| Formula | Symmetry | Case | Method | Remark | Result | experimental value |
|---|---|---|---|---|---|---|
| Zr4HfTaMo2C8 | C2/m | +1% biaxial strain in the (001) plane | PET-OMat-S (machine-learned potential) | - | strain energy per atom 3.592 meV per atom; average in-plane stress (σxx + σyy)/2 (tensile > 0) 4.845 GPa | - |
| V4C3O | R-3m | - | DFT-HSE06 | - | computed energy band gap 0.00 eV | - |
| Nb2PdTe4 | C2/m | - | DFT-PBEsol | - | unit cell dimension a 14.58 angstrom; b lattice parameter 3.601 angstrom; unit-cell parameter c 6.735 angstrom; calculated density 8.301 g cm⁻³; mean nearest-neighbor separation 2.739 angstrom; conventional-cell β 114.8 ° | - |
| ZrPt2In | P42/mmc | - | DFT-PBEsol | - | ΔEf -0.71 eV per atom | - |
| HfZrTi2N4 | R3m | - | PET-OMat-S (machine-learned potential) | - | C44 167.1 GPa; ν (Hill average) 0.258; longitudinal acoustic velocity (polycrystalline average) 7.429 km/s; speed of sound (shear waves, polycrystal) 4.243 km/s; Debye temperature from elastic constants 635.5 K | - |
| Pb2Sc2O5 | Pbam | at 6 gigapascals | DFT-PBEsol | - | computed Eg (direct) 1.520 eV | - |
| MgVO3 | Cmcm | +0.8% biaxial strain parallel to (100) | MACE-MPA-0 (machine-learned potential) | - | strain energy per atom 1.339 meV per atom; average in-plane stress (σxx + σyy)/2 (tensile > 0) 1.818 GPa | - |
| W4RuRhAl6 | P-3m1 | - | DFT-r2SCAN | - | computed energy band gap 0.00 eV | - |
| C2H7ClN4O5 | P21/c | at 6 gigapascals | r2SCAN+D3(BJ) | - | volume per atom 7.8 Å^3/atom | - |
| LaFeO3 | Pm-3m | with the lattice vectors of LaAlO3 | revTPSS | - | magnetization M 0.51 Bohr magnetons per atom | unstrained LaFeO3 (orthorhombic perovskite, Pnma): saturation moment per atom = 0.0088 μB (single crystal, in a saturating field, weak ferromagnetic moment of canted antiferromagnet, bulk) |
| HgAsN | P3m1 | - | DFT-HSE06 | doubtful: it relaxed to a cell whose proportions differ from the given one's by over 8% | volume per atom 19.2 Å^3/atom | - |
| SrNiCoSn2 | P4/nmm | -0.5% biaxial strain parallel to (001) | DFT-r2SCAN | - | unit cell dimension a 4.505 angstrom; unit-cell parameter c 10.13 angstrom; calculated density 7.150 g cm⁻³; mean nearest-neighbor separation 2.717 angstrom; shortest Ni–X distance (X in the first shell) 2.563 angstrom; longest Ni bond length in the first coordination shell 2.563 angstrom | - |
| Ba2NiI | P21/m | - | DFT-PBEsol | - | ΔEf -0.74 eV per atom | - |
| NaSc2NbO6 | R3 | - | DFT-PBEsol | - | ΔEf -3.09 eV per atom | - |
| PbZnTe2 | R3m | - | r2SCAN+D3(BJ) | without LO-TO splitting | highest optical phonon frequency at Γ 210 cm^-1 | - |
| Ca6In2O | Fm-3m | - | SevenNet-0 (machine-learned potential) | - | incompressibility 32 GPa | - |
| MgAg2SnS4 | P-42m | - | DFT (LDA) | - | electron effective mass 0.11 mₑ | - |
| Cu2NiSn | P4/mmm | - | optB88-vdW | without LO-TO splitting | highest optical phonon frequency at Γ 220 cm^-1 | - |
| InGa6N4As3 | R3m | - | DFT-r2SCAN | - | ΔEf -0.17 eV per atom | - |
| PtPdGe2 | Pmn21 | +0.75% biaxial strain parallel to (001) | HLE17 | - | average DOS within approximately ±0.2 eV of the Fermi level 0.283 states/eV per atom | - |
| As2S3 | P-1 | +2% biaxial strain in the (001) plane, other dimensions held | HSE06+D3 | - | mean nearest-neighbor separation 2.256 angstrom; shortest As–X distance (X in the first shell) 2.252 angstrom; longest As bond length in the first coordination shell 2.271 angstrom | - |
| RbAg2PS4 | I-42m | - | PET-OMat-S (machine-learned potential) | - | C11 47.67 GPa; C12 55.39 GPa; C13 26.85 GPa; C33 33.36 GPa; C44 13.24 GPa | - |
| LaYRh2In4 | C2/m | at 4.5 gigapascals | SCAN | - | average DOS within approximately ±0.4 eV of the Fermi level 0.453 states/eV per atom | - |
| Ta4AlW5 | P4/mmm | +2.4% biaxial strain in the (100) plane, other dimensions held | r2SCAN+SOC | - | average DOS within approximately ±0.2 eV of the Fermi level 0.696 states/eV per atom | - |
| Hf2Pd2GaBi | P-4m2 | - | BLYP | - | computed energy band gap 0.15 eV | - |
| TiRhPtCu | Pmmm | at 4.5 gigapascals | DFT-HSE06 | - | volume per atom 13.5 Å^3/atom | - |
| Ba2CaSe3 | P-3m1 | - | DFT-PBEsol | - | static εr 13.4 | - |
| Mg2ZnHg3O6 | C2/m | - | DFT-r2SCAN | - | directional harmonic mean hole mass ⟨1/mh*⟩⁻¹ 1.752 mₑ; shear modulus (VRH average) 26.35 GPa; Young's modulus E in the Hill approximation 73.25 GPa; ν (Hill average) 0.390; longitudinal acoustic velocity (polycrystalline average) 4.167 km/s | - |
| Bi2S2Se | R3m | - | B1WC | - | computed energy band gap 1.02 eV | - |
| C10H6N4O4 | Fmmm | at 1 gigapascals | PET-MAD-S 1.6+D3(BJ) (machine-learned potential) | - | min. optical phonon freq. at Γ (imag. as negative) 94.40 cm^-1 | - |
| Ca3OTe2 | P-3m1 | - | M06-SX | - | electron effective mass 0.33 mₑ | - |
| Ti3Cu2In3 | P-62m | -0.8% biaxial strain parallel to (0001) | DFT-r2SCAN | - | volume per atom 17.1 Å^3/atom | - |